Computed values

Task: estimate the r2SCAN+rVV10 result for Li2Sr2UTe5 [C2/m].
Answer: valence-band separation E_v1 − E_v2 within the VBM spin channel 0.31 eV

Task: estimate the DFT-r2SCAN result for Ca3NpO6 [#148].
Answer: valence-band separation E_v1 − E_v2 within the VBM spin channel 0.80 eV and splitting between the highest spin-up and highest spin-down valence states 0.01 eV

Task: estimate the r2SCAN+U result for Sr2YWO6 [#12].
Answer: valence-band separation E_v1 − E_v2 within the VBM spin channel 2.37 eV

Task: estimate the r2SCAN+U result for MnVO4·H2O [#15].
Answer: valence-band separation E_v1 − E_v2 within the VBM spin channel 0.00 eV

Task: estimate the r2SCAN+U result for SrFe(PO4)F2 [#14].
Answer: valence-band separation E_v1 − E_v2 within the VBM spin channel 0.00 eV

Q: What does r2SCAN+U give for Zn2NiWO6 [#14]?
A: The valence-band separation E_v1 − E_v2 within the VBM spin channel is 0.00 eV.

Q: What does r2SCAN+U give for La2ZnCoO6 [#148]?
A: The valence-band separation E_v1 − E_v2 within the VBM spin channel is 0.02 eV.

Task: estimate the r2SCAN+U result for NiP3O9 [#56].
Answer: valence-band separation E_v1 − E_v2 within the VBM spin channel 0.09 eV

Q: What does r2SCAN+rVV10 give for Na3PuBr6 [#146]?
A: The valence-band separation E_v1 − E_v2 within the VBM spin channel is 0.21 eV and the splitting between the highest spin-up and highest spin-down valence states is 1.82 eV.

Q: What does r2SCAN+rVV10 give for Cs3Cu2Cl7 [#68]?
A: The valence-band separation E_v1 − E_v2 within the VBM spin channel is 0.44 eV.

Q: What does r2SCAN+rVV10 give for C22H36CoN6O12 [#2]?
A: The valence-band separation E_v1 − E_v2 within the VBM spin channel is 0.13 eV and the splitting between the highest spin-up and highest spin-down valence states is 0.38 eV.

Q: What does r2SCAN+rVV10 give for Cs2Ho2PaS6 [#12]?
A: The valence-band separation E_v1 − E_v2 within the VBM spin channel is 2.30 eV and the splitting between the highest spin-up and highest spin-down valence states is 2.30 eV.

Task: estimate the r2SCAN+U result for CuMn2(AsO4)2 [#2].
Answer: valence-band separation E_v1 − E_v2 within the VBM spin channel 0.05 eV

Q: What does r2SCAN+U give for FeV4O12 [P1]?
A: The valence-band separation E_v1 − E_v2 within the VBM spin channel is 0.06 eV.

Q: What does DFT-r2SCAN give for CaGdCuS3 [#63]?
A: The valence-band separation E_v1 − E_v2 within the VBM spin channel is 0.00 eV.

Task: estimate the DFT-r2SCAN result for PtGaF6 [#2].
Answer: valence-band separation E_v1 − E_v2 within the VBM spin channel 0.68 eV

Task: estimate the r2SCAN+U result for Sr2Co(BO3)2 [C2/m].
Answer: valence-band separation E_v1 − E_v2 within the VBM spin channel 0.06 eV

Task: estimate the r2SCAN+U result for BaLaCoNbO6 [#1].
Answer: valence-band separation E_v1 − E_v2 within the VBM spin channel 0.07 eV

Q: What does DFT-r2SCAN give for Ba2YNpO6 [#12]?
A: The valence-band separation E_v1 − E_v2 within the VBM spin channel is 0.55 eV.

Q: What does r2SCAN+U give for CsMo3O8 [#164]?
A: The valence-band separation E_v1 − E_v2 within the VBM spin channel is 0.14 eV.

Task: estimate the r2SCAN+U result for MnAt2O6 [#4].
Answer: valence-band separation E_v1 − E_v2 within the VBM spin channel 0.16 eV

Q: What does r2SCAN+U give for SrMoO3 [Ibam]?
A: The valence-band separation E_v1 − E_v2 within the VBM spin channel is 0.00 eV.

Task: estimate the r2SCAN+U result for BaMo2F8 [#71].
Answer: valence-band separation E_v1 − E_v2 within the VBM spin channel 0.04 eV

Q: What does r2SCAN+rVV10 give for KCeGeSe4 [P21]?
A: The valence-band separation E_v1 − E_v2 within the VBM spin channel is 0.00 eV and the splitting between the highest spin-up and highest spin-down valence states is 0.96 eV.